crystal & space group & system & functional & remark & result \\
\hline
LiCu & R-3m & - & vdW-DF-cx & - & electronic DOS in a window of about ±0.2 eV centered on the Fermi energy 0.324 states/eV per atom; mean magnitude of the group velocity on the Fermi surface 9.093 10⁵ m/s \\
Cu2AsF & P-4m2 & - & vdW-DF-cx & - & electronic DOS in a window of about ±0.2 eV centered on the Fermi energy 0.242 states/eV per atom; mean magnitude of the group velocity on the Fermi surface 6.858 10⁵ m/s; C$_{11}$ 78.55 GPa; C$_{12}$ 47.86 GPa; C$_{13}$ 83.26 GPa; C$_{33}$ 200.6 GPa \\
Fe2BiTiO6 & R3 & under 6 GPa & r²SCAN & not the ground state & electronic DOS in a window of about ±0.2 eV centered on the Fermi energy 0.459 states/eV per atom; spin polarization near E$_{F}$ -100 %; largest local spin magnetic moment μ$_{spin}$ 3.910 μ_B \\
Hg$_{3}$Bi$_{2}$ & Pn-3m, no. 224 & - & LDA & doubtful & electronic DOS in a window of about ±0.2 eV centered on the Fermi energy 0.378 states/eV per atom \\
Ag$_{2}$CoSn & P4/nmm, no. 129 & +3.6% shear strain between [001] and [110] & WC & - & electronic DOS in a window of about ±0.2 eV centered on the Fermi energy 0.465 states/eV per atom \\
HfZr$_{2}$Nb$_{2}$N$_{5}$ & R3m, no. 160 & - & GGA-PBE & - & electronic DOS in a window of about ±0.2 eV centered on the Fermi energy 0.362 states/eV per atom \\
hcp In & P63/mmc & - & GGA-PBE & doubtful: the k-mesh, or the interpolation on it, may be too coarse & electronic DOS in a window of about ±0.2 eV centered on the Fermi energy 0.475 states/eV per atom; mean magnitude of the group velocity on the Fermi surface 12.81 10⁵ m/s \\
Ti$_{2}$MoN$_{3}$ & P-3m1, no. 164 & at 3 GPa & WC & - & electronic DOS in a window of about ±0.2 eV centered on the Fermi energy 0.506 states/eV per atom \\